First-principles data

AlP(001)/Gd interface by r²SCAN => interface energy per unit area -2.13 J/m2